When the (1 0 0) facet of Cd3Zn2S3Se2 (space group Imm2, orthorhombic) (4.0 Å slab) is calculated with r2SCAN+rVV10, the VBM depth below vacuum is 5.92 eV.
When the (0 0 1) facet of Pd3AuZn intermetallic (space group C2/c, monoclinic) (6.8 Å slab) is calculated with DFT (r2SCAN), the D(E) averaged from about 0.2 eV below to about 0.2 eV above EF is 0.595 states/eV per atom.
We ran DFT-LDA on Y substituting for Ti in Ti2Ag (space group I4/mmm) (1 in 18) and found that its D(E) averaged from about 0.4 eV below to about 0.4 eV above EF is 0.811 states/eV per atom.
We ran DFT (r2SCAN) on the (1 0 0) facet of cerium ruthenium phosphide (CeRu2P2) (space group I4/mmm, tetragonal) (4.0 Å slab) and found that its work function is 4.09 eV.
When Ag2SiTe3 (space group Cmc21, orthorhombic) is calculated with hybrid DFT (HSE06), the E_f is -0.17 eV per atom.
We ran vdW-DF2 on Ga2PSb (space group Pmn21, orthorhombic) and found that its bulk modulus is 43 GPa.
We ran PET-OMAD-S (machine-learned potential) on zinc copper sulfide (ZnCu3S4) (space group P-43m, cubic) and found that its volume per atom is 17.4 Å³ per atom.
We ran r2SCAN+D3(BJ)-ATM on the (1 0 0) facet of ZnInNO (space group Pca21, orthorhombic) (8.8 Å slab) and found that its theoretical Eg is 0.75 eV.
We ran hybrid DFT (HSE06) on the (1 1 0) facet of BaPdGa intermetallic (space group P213, cubic) (9.6 Å slab) (remark: doubtful: it includes the strain energy of another functional's geometry) and found that its surface energy γ is 0.63 J m-2.
When Se_{O} (site 7 of 9) in lanthanum lutetium scandium oxide (La4LuScO9) (space group Cm, monoclinic) (1 out of 18) is calculated with RS-DDH, the theoretical largest spacing between adjacent energy levels near the Fermi level is 4.748 eV and the theoretical occupied-unoccupied gap is 4.748 eV.
We ran HSEsol on the (100) surface of Mn4FeNi5 (space group C2/m) (11.5 Å film) and found that its magnetization M is 2.40 Bohr magnetons per atom.
When the (100) surface of Cu2InAlS4 (space group I-42m) (8.1 Å film) is calculated with DFT (r2SCAN), the surface energy γ is 0.96 J m-2.
We ran TM on the (11-20) surface of Pt2PdTe6 (space group P-31m) (10.5 Å film) (remark: doubtful: the cell, or its vacuum, may be too small for this result) and found that its work function is 4.89 eV.
When Ta_{Nb} in niobium telluride (NbTe5) (space group Cmcm, orthorhombic) (1 out of 6) is calculated with rVV10, the ΔE_sub is 0.39 eV.
We ran DFT (r2SCAN) on Rb2TeBrCl3I2 (space group Cm, monoclinic) (remark: doubtful) and found that its electron effective mass m* is 0.65 m0.
We ran TM on Ga3AlN2P2 (space group P1, triclinic) and found that its D(E) averaged from about 0.4 eV below to about 0.4 eV above EF is 0.054 states/eV per atom.
We ran HISS on zinc indium aluminum oxide (Zn2In3AlO8) (space group R-3m, rhombohedral) and found that its theoretical largest spacing between adjacent energy levels near the Fermi level is 4.345 eV and its theoretical occupied-unoccupied gap is 4.345 eV.
We ran DFT (r2SCAN) on TiTaNi2Al2Si2 (space group Pmm2) and found that its D(E) averaged from about 0.4 eV below to about 0.4 eV above EF is 0.652 states/eV per atom, its VRH shear modulus G is 73.93 GPa, its Young's modulus (Voigt–Reuss–Hill average) is 191.1 GPa, its Voigt-Reuss-Hill Poisson ratio ν_VRH is 0.292, its polycrystalline longitudinal sound velocity is 6.032 km s⁻¹ and its polycrystalline shear wave velocity is 3.268 km s⁻¹.
We ran DFT-LDA on the (1 0 0) facet of Rb3O4F (space group I4/mmm, tetragonal) (6.1 Å slab) (remark: doubtful: it includes the strain energy of another functional's geometry) and found that its surface energy γ is 0.42 J m-2.
We ran r2SCAN+D3(BJ) on a 2D sheet of tin titanium niobium sulfide (SnTiNb2S8) (space group C2, monoclinic) (2L) and found that its cleavage energy is 0.41 J m-2.
When the (1 1 0) facet of ScZrZn2 intermetallic (space group P4/mmm, tetragonal) (4.6 Å slab) is calculated with HSEsol+SOC, the work function is 3.65 eV.
We ran PET-OMat-S (machine-learned potential) on Mg3La2YAg3 intermetallic (space group Amm2, orthorhombic) and found that its E_f is -0.28 eV per atom.
We ran HISS on neutral In_{Al} (site 4 of 4) in In2Al4PSb5 (space group P1, triclinic) (24 atoms/cell) and found that its theoretical largest spacing between adjacent energy levels near the Fermi level is 1.334 eV and its theoretical occupied-unoccupied gap is 1.334 eV.
When neutral V_{K} (site 1 of 2) in KFeSSe (space group P2, monoclinic) (vs. pure elements, 48 atoms/cell) is calculated with DFT (PBEsol), the energy of formation is 2.55 eV.